Within HSE06 (partly with r2SCAN force constants) + T-matrix, Sc on the C site in 3C-silicon carbide (F-43m) (charge +3, Sc relaxed off the site, like an interstitial beside a vacancy) (remark: not checked against measurements; the defect's scattering is probably a little low; a weak resonance can come from the cell's size; from a small supercell, whose images affect the defect strongly; rough, as an atom is too loosely held to be harmonic) is found to have a phonon-scattering resonance frequency f_res of 1.3 THz.
Within r2SCAN + T-matrix, Mg on a lattice site in diamond (carbon) (charge +1, 3 unpaired electrons) (remark: not checked against measurements; leaves out scattering by the defect's spin or reorientation) is found to have a phonon-scattering resonance frequency f_res of 6.4 THz.